compound; system; theory; remark; standard reduction potential vs. SHE [V]
[MoO(OH)2(H2O)3]⁺ + H⁺ + e⁻ = [Mo(OH)3(H2O)3]⁺ (aqueous); -; ωB97M-V/SMD//B3LYP-D4 with no outer waters; "this method missed its lab check; the method's mean absolute error on like measurements is 0.49 V"; -0.08
aqueous half-reaction [RuO(H2O)5]²⁺ + H⁺ + e⁻ ⇌ [Ru(OH)(H2O)5]²⁺; -; LC-ωPBE-D3(BJ)/SMD//B3LYP-D4 with no outer waters; "the same calculation in ωB97M-V/SMD missed its lab check; the method's mean absolute error on like measurements is 0.44 V"; 1.23
the aqueous half-reaction [Ni(H2O)6]³⁺ + e⁻ ⇌ [Ni(H2O)6]²⁺; -; PBE0-D3(BJ)/SMD//B3LYP-D4 with 12 explicit outer waters; the method's mean absolute error on like measurements is 0.19 V; 2.73
aqueous half-reaction [RuO2F(OH)2]⁻ + H2O + 2 H⁺ + 2 e⁻ ⇌ [RuF(OH)4(H2O)]⁻; -; LC-ωPBE-D3(BJ)/SMD//B3LYP-D4 with no outer waters; "the same calculation in ωB97M-V/SMD missed its lab check; the method's mean absolute error on like measurements is 0.44 V; a closed shell was kept, though an open one is lower"; 1.23
reduction half-reaction [Ru(SO4)(H2O)5]⁺ + e⁻ → [Ru(SO4)(H2O)5] in water; ligand, in any protonation state: sulfate; LC-ωPBE-D3(BJ)/SMD//B3LYP-D4 with no outer waters and a literature proton hydration energy; "the same calculation in ωB97M-V/SMD missed its lab check; the method's mean absolute error on like measurements is 0.44 V; a structure keeps a stray imaginary mode"; 0.31
aqueous half-reaction [Ti(OH)(H2O)5]³⁺ + H⁺ + e⁻ ⇌ [Ti(H2O)6]³⁺; -; ωB97M-V/C-PCM//B3LYP-D4 with no outer waters; the same calculation in ωB97M-V/SMD missed its lab check; 1.14
the aqueous half-reaction [Fe(H2O)6]³⁺ + e⁻ ⇌ [Fe(H2O)6]²⁺; -; LC-ωPBE-D3(BJ)/SMD//B3LYP-D4 with no outer waters and a literature proton hydration energy; "the same calculation in ωB97M-V/SMD missed its lab check; the method's mean absolute error on like measurements is 0.44 V"; 1.95
the aqueous half-reaction [SbCl2(OH)4]⁻ + 2 H⁺ + 2 e⁻ ⇌ [SbCl2(OH)2]⁻ + 2 H2O; -; ωB97M-V/C-PCM//B3LYP-D4 with no outer waters; the same calculation in ωB97M-V/SMD missed its lab check; 0.74
aqueous half-reaction [Ir(NH3)3(H2O)3]⁴⁺ + e⁻ ⇌ [Ir(NH3)3(H2O)3]³⁺; -; LC-ωPBE-D3(BJ)/SMD//B3LYP-D4 with no outer waters and a literature proton hydration energy; "the same calculation in ωB97M-V/SMD missed its lab check; the method's mean absolute error on like measurements is 0.44 V"; 2.96
the aqueous half-reaction [Co(C2H3O2)(H2O)5]²⁺ + e⁻ ⇌ [Co(C2H3O2)(H2O)5]⁺; ligand, in any protonation state: acetate; PBE0-D3(BJ)/SMD//B3LYP-D4 with no outer waters and a literature proton hydration energy; "the same calculation in ωB97M-V/SMD missed its lab check; the method's mean absolute error on like measurements is 0.38 V"; 2.30
the aqueous half-reaction [NiCl3(H2O)3] + e⁻ ⇌ [NiCl3(H2O)3]⁻; -; r2SCAN-D4/SMD//B3LYP-D4 with 12 explicit outer waters; "the method's mean absolute error on like measurements is 0.30 V; spin-contaminated"; 1.72
the aqueous half-reaction [Cu(S2O3)(H2O)3] + e⁻ ⇌ [Cu(S2O3)(H2O)3]⁻; ligand, in any protonation state: thiosulfate; PBE0-D3(BJ)/SMD//B3LYP-D4 with 12 explicit outer waters; the method's mean absolute error on like measurements is 0.19 V; 0.38